* orthorhombic PdRb2TeS (Imm2): HSE06 with spin-orbit coupling HSE06 spin splitting at the conduction band minimum 121 meV, E_g (HSE06+SOC) 1.44 eV, HSE06 spin splitting at the valence band maximum 181 meV, E_g^dir − E_g (HSE06+SOC) 0.81 eV, valence-band-edge valley splitting calculated with HSE06 181 meV
* bcc SF6 (Im-3m): HSE06 with spin-orbit coupling HSE06 spin splitting at the conduction band minimum 0.000 meV, E_g (HSE06+SOC) 9.07 eV, HSE06 spin splitting at the valence band maximum 0.000 meV, Δ_SO (HSE06+SOC) 0.038 eV, coefficient of the k-linear term in the valence-band-edge spin splitting calculated with HSE06 0.00 eV Å, linear spin-splitting coefficient at the conduction band minimum (HSE06) 0.00 eV Å
* monoclinic Pd4Na8TeS7 (Pm): HSE06 with spin-orbit coupling HSE06 spin splitting at the conduction band minimum 24 meV, E_g (HSE06+SOC) 1.62 eV, proportion of spin along one axis at the top of the valence band (HSE06 functional) 99 %, HSE06 spin splitting at the valence band maximum 11 meV, coefficient of the k-linear term in the valence-band-edge spin splitting calculated with HSE06 0.28 eV Å, E_g^dir − E_g (HSE06+SOC) 0.51 eV
* Ge3As2Te6 (C2/m): HSE06 with spin-orbit coupling HSE06 spin splitting at the conduction band minimum 0.000 meV, E_g (HSE06+SOC) 0.34 eV, HSE06 spin splitting at the valence band maximum 0.000 meV, coefficient of the k-linear term in the valence-band-edge spin splitting calculated with HSE06 0.00 eV Å, linear spin-splitting coefficient at the conduction band minimum (HSE06) 0.00 eV Å, E_g^dir − E_g (HSE06+SOC) 0.03 eV